{"compound": "W(001)/o-Hf0.5Zr0.5O2/W(001) capacitor with an excess of 6.0 O/nm²", "system": "O atom (bonded to 2 Zr at 2.02 to 2.20 Å and 1 W at 2.09 Å; 2.4 Å from the defect's centre; 1.8 Å into the orthorhombic Hf0.5Zr0.5O2 from the electrode's outer plane that the polarization points towards) at F on O's site (2.4 Å into the orthorhombic Hf0.5Zr0.5O2 from the electrode's outer plane that the polarization points towards) in a stack", "method": "r2SCAN ΔSCF", "remark": "atoms' shifts narrowly missed their lab check; one small model of the interface; the stack has a lower, rebuilt form; the shift's zero is unsure by a few tenths of an eV", "core-level O 1s binding-energy shift (relative to the mean line 3 to 5.5 Å from the metal in the orthorhombic Hf0.5Zr0.5O2 without the defect) [eV]": -0.42}
{"compound": "3C-SiC", "system": "antisite silicon on the carbon sublattice, 3C polytype, charge state +1, S = 1/2, approximately Cs symmetry", "method": "DD-PBE0 on HSE06 geometries", "net spin on all the C atoms [electrons]": 0.52, "net spin on all the Si atoms [electrons]": 0.48}
{"compound": "monoclinic HfO2(-111), initially bare, with O replaced by S at 3.1 per nm²", "system": "recoil ejection of S from the surface, 7.964 eV primary knock-on atom S in the topmost position, 2 S–Hf bonds to the slab, directed along the normal toward vacuum, 1.31 nm² cell, 0 K, one simulation", "method": "r2SCAN molecular dynamics", "magnetic moment within the S's atomic spheres (at 7.99 fs) [μB]": 0.00, "magnetic moment within the S's atomic spheres (at 17.16 fs) [μB]": 0.00, "magnetic moment within the S's atomic spheres (at 26.46 fs) [μB]": 0.00, "magnetic moment within the S's atomic spheres (at 40.28 fs) [μB]": 0.48, "magnetic moment within the S's atomic spheres (at 56.77 fs) [μB]": 0.75, "magnetic moment within the S's atomic spheres (at 74.75 fs) [μB]": 0.80}
{"compound": "gaseous WF2(OH)", "system": "name: difluoro(hydroxo)tungsten", "method": "G0W0@ωB97X-D3(BJ)//ωB97X-D3(BJ)", "remark": "not checked against measurements; a ground state's spin is unsure", "binding energy of occupied level 7 (counted from the highest, with levels of like energy grouped) [eV]": 15.3, "binding energy of occupied level 8 (counted from the highest, with levels of like energy grouped) [eV]": 15.8, "binding energy of occupied level 9 (counted from the highest, with levels of like energy grouped) [eV]": 16.3, "binding energy of occupied level 10 (counted from the highest, with levels of like energy grouped) [eV]": 17.8, "binding energy of occupied level 11 (counted from the highest, with levels of like energy grouped) [eV]": 31.5, "binding energy of occupied level 12 (counted from the highest, with levels of like energy grouped) [eV]": 35.9}
{"compound": "amorphous Ga-Zn oxide (Ga:Zn = 1:1)", "system": "O atom (bonded to 1 Ga and 2 Zn; to 1 Ga and 3 Zn without the defect; 2.71 Å from the defect) at an O vacancy (charge +2; the missing O was bonded to 2 Ga and 1 Zn; nearest metals Zn at 2.1 Å, Ga at 2.1 Å, Ga at 2.5 Å, Ga at 3.1 Å and Ga at 3.7 Å)", "method": "HSE06 on r2SCAN geometries", "remark": "such values missed their lab check; a learned potential made the glass; includes a lasting rearrangement of the glass", "quadrupole coupling C_Q of ¹⁷O [MHz]": 4.82}
{"compound": "HfC", "space_group": "Fm-3m", "system": "(110) surface, 16.4 Å slab, with a stepped cut in a cell of 4.64 × 6.56 Å", "method": "r2SCAN meta-GGA", "work function [eV]": 3.90, "lab value": "HfC (Fm-3m): work function = 3.4 eV"}
{"compound": "amorphous In-Ga-Zn-O (In:Ga:Zn = 1:1:2)", "system": "O atom (bonded to 4 Zn; 2.79 Å from the defect) at an O vacancy with one H 3.1 Å away (charge -1; as H on metal; the missing O was bonded to 1 In, 1 Ga and 2 Zn; the metals nearest to the vacant site are In at 1.7 Å, In at 2.1 Å, Zn at 2.2 Å, Ga at 2.7 Å and Zn at 3.2 Å)", "method": "LAK on r2SCAN geometries", "remark": "such values missed their lab check; a learned potential made the glass; metals trap two of the electrons, and in HSE06 such forms are almost never as stable as charge +1; includes a lasting rearrangement of the glass", "quadrupole coupling C_Q of ¹⁷O [MHz]": -1.27}
{"compound": "hydroxylated (0001) face of La2O3 in the hexagonal phase with an areal density of 10.0 OH per nm²", "system": "band of the bend of OH bonded to Hf and two La (the higher in wavenumber of 2 such; one mode per cell) at the reacting site after the step O-H* + O-HfCl3* → (O)2HfCl2* + HCl (earlier: HfCl4 binds at O-H and loses Cl as HCl), 1.2 nm² surface cell", "method": "rev-vdW-DF2", "remark": "such values missed their lab check in r2SCAN+rVV10; one of several forms of this termination; the product may have lower forms", "harmonic wavenumber [cm-1]": 699}